At the r²SCAN+rVV10 level, an unsupported 5-cation-layer HfO2 (111) slab cleaved from the monoclinic P21/c phase (1×2 cell, bare) (remark: not checked against measurements; the k-mesh can miss a band edge) shows an electron affinity from the bulk CBM, averaged over both surfaces of 2.81 eV.